DFT results

clean (111) facet of Cu, reaction Hf(NMe2)4 → C8H23HfN4* + H* (by C-H scission; Hf(NMe2)4 = tetrakis(dimethylamido)hafnium) at a full inhibitor layer of iodoethane (bound by EtI → C2H5* + I*; 2.7 per nm²), less one molecule per cell,, 1.48 nm² supercell by rev-vdW-DF2//r2SCAN+rVV10 (remark: not checked against measurements) -> reaction energy (from the separated reactants to the adsorbed products) -0.27 eV
HfAu3 (space group Pmmn), r2SCAN structure, axes a < c < b by r2SCAN + Boltzmann transport with a constant mean free path (remark: this method missed its lab check; a component's sign depends on the scattering that is assumed; the bands' parts of the mean Hall coefficient nearly cancel, so unequal scattering could change even its sign; so anisotropic that a polycrystal's value can lie far from the mean) -> ordinary weak-field Hall coefficient at 295 K (negative if electron-like) (field along a) -0.947 ×10⁻¹⁰ m³/C, ordinary weak-field Hall coefficient at 295 K (negative if electron-like) (field along b) 0.015 ×10⁻¹⁰ m³/C, ordinary weak-field Hall coefficient at 295 K (negative if electron-like) (field along c) 0.511 ×10⁻¹⁰ m³/C, ordinary weak-field Hall coefficient at 295 K (negative if electron-like) (averaged over directions) -0.140 ×10⁻¹⁰ m³/C
wurtzite AlN (space group P63mc), interstitial Ru by r2SCAN (remark: the spin is unsure; a lower state may be missing) -> local moment on the Ru atom (charge +3, in its PAW sphere) 0.63 μB, local moment on the Ru atom (charge +1, in its PAW sphere) 0.74 μB, local moment on the Ru atom (charge 0, in its PAW sphere) 1.51 μB, local moment on the Ru atom (charge -1, in its PAW sphere) 0.72 μB
OH-terminated a-WO₃ (4.1 OH/nm²) as a model for tungsten native oxide, reaction Hf(NMe2)4 → HfC8H24N4(H2)* (in which the surface's O-H bond parts, with what it took from the surface in brackets; Hf(NMe2)4 = tetrakis(dimethylamido)hafnium) at a full inhibitor layer of (dimethylamino)trimethylsilane (bound by SiMe3(NMe2) + H* → SiC3H9* + C2H7N; 2.7 per nm²), 1.46 nm² supercell by HSE06-D3(BJ)//r2SCAN+rVV10 (remark: not checked against measurements; one patch of a glass that a learned potential made) -> reaction energy (from the separated reactants to the adsorbed products) 1.28 eV